Calculated properties

Compound	Symmetry	Functional	Permittivity at 633 nm (ε1)	Permittivity at 633 nm (ε2)
Mg14InBi intermetallic	P-6m2	r2SCAN	-32	18
Sc4MgIr3 intermetallic	R-3m	r2SCAN	-7.0	19
lanthanum silver telluride (La5AgTe4)	Immm	r2SCAN+rVV10	0.70	4.0
yttrium palladium platinum silicide (YPdPt2Si2)	P-3m1	r2SCAN	-6.2	12
Y2PtSn4 intermetallic	Amm2	r2SCAN	2.3	27
Ag5Al2	C2/c	r2SCAN	-11	11
yttrium scandium indium nitride (Y2ScInN)	P4/mmm	r2SCAN	7.7	28
Y6GeAs2Se3	C2/m	r2SCAN	6.0	6.0
SrRh2SiP	I4mm	r2SCAN	1.5	16
CrRuO4	I41md	r2SCAN+U	3.0	7.0
Pd3Cd2In intermetallic	Cmmm	r2SCAN	-7.3	4.5
protactinium silicide (PaSi2)	P6/mmm	r2SCAN	-2.4	14
scandium zirconium silicide (ScZrSi)	P4/nmm	r2SCAN	6.5	20
ordered Zr2In0.5Ga0.5	P4/mcc	r2SCAN	0.79	16
zirconium rhodium germanide (ZrRh6Ge4)	P-6m2	r2SCAN	4.0	23
La2Mg3Pt2Al intermetallic	Cm	r2SCAN	-1.9	21